DFT results

Formula & Space group & Case & Functional & Remark & Result \\
\hline
MnFe2Si & Fm-3m & +1.6% biaxial strain in the (110) plane & PBEsol+DMFT & - & maximum long-time d-shell magnetic moment in the paramagnetic phase 2.700 μ_B; largest unscreened (instantaneous) d-shell local moment 3.040 μ_B \\
Mg3CoMn6O16 & P3m1 & - & PBEsol+DMFT & not the ground state & maximum long-time d-shell magnetic moment in the paramagnetic phase 2.944 μ_B; largest unscreened (instantaneous) d-shell local moment 3.138 μ_B \\
Mo2WAl9 & Fmmm & - & PBEsol+DMFT & - & maximum long-time d-shell magnetic moment in the paramagnetic phase 0.252 μ_B; largest unscreened (instantaneous) d-shell local moment 1.741 μ_B; quasiparticle mass renormalization 1.170 \\
YRuIr & Imma & - & PBEsol+DMFT & - & maximum long-time d-shell magnetic moment in the paramagnetic phase 0.172 μ_B; largest unscreened (instantaneous) d-shell local moment 1.564 μ_B; quasiparticle mass renormalization 1.136 \\
Ta2V2CN3 & Pm & - & PBEsol+DMFT & - & maximum long-time d-shell magnetic moment in the paramagnetic phase 0.194 μ_B; largest unscreened (instantaneous) d-shell local moment 1.704 μ_B; quasiparticle mass renormalization 1.188 \\
WRu3N4 & Pmm2 & - & PBEsol+DMFT & - & maximum long-time d-shell magnetic moment in the paramagnetic phase 0.183 μ_B; largest unscreened (instantaneous) d-shell local moment 1.595 μ_B; quasiparticle mass renormalization 1.185 \\
Nb4AsP3 & C2 & - & PBEsol+DMFT & - & maximum long-time d-shell magnetic moment in the paramagnetic phase 0.065 μ_B; largest unscreened (instantaneous) d-shell local moment 1.719 μ_B \\
V3S2 & I4/mmm & on the lattice of Ta3S2 & PBEsol+DMFT & - & maximum long-time d-shell magnetic moment in the paramagnetic phase 0.541 μ_B; largest unscreened (instantaneous) d-shell local moment 2.010 μ_B; quasiparticle mass renormalization 1.510 \\
BaMnO2 & Cmcm & - & PBEsol+DMFT & - & maximum long-time d-shell magnetic moment in the paramagnetic phase 4.715 μ_B; largest unscreened (instantaneous) d-shell local moment 4.745 μ_B \\
antiperovskite Co3InN & - & - & PBEsol+DMFT & - & maximum long-time d-shell magnetic moment in the paramagnetic phase 0.568 μ_B; largest unscreened (instantaneous) d-shell local moment 1.497 μ_B; quasiparticle mass renormalization 2.163 \\
rock-salt NbC & Fm-3m & +5.4% shear strain between [110] and [001] & PBEsol+DMFT & - & maximum long-time d-shell magnetic moment in the paramagnetic phase 0.015 μ_B; largest unscreened (instantaneous) d-shell local moment 1.654 μ_B; quasiparticle mass renormalization 1.057 \\
CrC & Fm-3m & -1.6% biaxial strain in the (110) plane & PBEsol+DMFT & - & maximum long-time d-shell magnetic moment in the paramagnetic phase 0.663 μ_B; largest unscreened (instantaneous) d-shell local moment 1.998 μ_B; quasiparticle mass renormalization 1.688 \\
TiIrMgAl & F-43m & - & PBEsol+DMFT & - & maximum long-time d-shell magnetic moment in the paramagnetic phase 0.054 μ_B; largest unscreened (instantaneous) d-shell local moment 1.636 μ_B \\
Sr2Ru4GaGeAs2 & Amm2 & - & PBEsol+DMFT & - & maximum long-time d-shell magnetic moment in the paramagnetic phase 0.093 μ_B; largest unscreened (instantaneous) d-shell local moment 1.444 μ_B; quasiparticle mass renormalization 1.125 \\
VW2CN2 & C2 & at 15 GPa & PBEsol+DMFT & - & maximum long-time d-shell magnetic moment in the paramagnetic phase 0.120 μ_B; largest unscreened (instantaneous) d-shell local moment 1.694 μ_B; quasiparticle mass renormalization 1.119 \\
MgZrRu4 & F-43m & - & PBEsol+DMFT & - & maximum long-time d-shell magnetic moment in the paramagnetic phase 0.190 μ_B; largest unscreened (instantaneous) d-shell local moment 1.553 μ_B; quasiparticle mass renormalization 1.254 \\
PtMnTe4 & P2/m & - & PBEsol+DMFT & not the ground state & maximum long-time d-shell magnetic moment in the paramagnetic phase 3.509 μ_B; largest unscreened (instantaneous) d-shell local moment 3.673 μ_B \\
Nb2S3O & Pm & - & PBEsol+DMFT & - & maximum long-time d-shell magnetic moment in the paramagnetic phase 0.190 μ_B; largest unscreened (instantaneous) d-shell local moment 1.654 μ_B; quasiparticle mass renormalization 1.120 \\
ScPd2InGa2 & P-3m1 & - & PBEsol+DMFT & - & maximum long-time d-shell magnetic moment in the paramagnetic phase 0.018 μ_B; largest unscreened (instantaneous) d-shell local moment 0.735 μ_B; quasiparticle mass renormalization 1.009 \\
V2MoS5Te & P3m1 & - & PBEsol+DMFT & - & maximum long-time d-shell magnetic moment in the paramagnetic phase 0.668 μ_B; largest unscreened (instantaneous) d-shell local moment 1.916 μ_B; quasiparticle mass renormalization 1.569 \\
NbIrSn & F-43m & - & PBEsol+DMFT & - & maximum long-time d-shell magnetic moment in the paramagnetic phase 0.000 μ_B; largest unscreened (instantaneous) d-shell local moment 1.708 μ_B \\
B19 TiPt & Pmma & - & PBEsol+DMFT & - & maximum long-time d-shell magnetic moment in the paramagnetic phase 0.232 μ_B; largest unscreened (instantaneous) d-shell local moment 1.615 μ_B; quasiparticle mass renormalization 1.209 \\
LaScNi2Sn2 & P-3m1 & +2.25% shear strain between [11-20] and [0001] & PBEsol+DMFT & - & maximum long-time d-shell magnetic moment in the paramagnetic phase 0.058 μ_B; largest unscreened (instantaneous) d-shell local moment 0.988 μ_B; quasiparticle mass renormalization 1.185 \\
Hf2NiSi2 & Immm & - & PBEsol+DMFT & - & maximum long-time d-shell magnetic moment in the paramagnetic phase 0.052 μ_B; largest unscreened (instantaneous) d-shell local moment 1.009 μ_B; quasiparticle mass renormalization 1.079 \\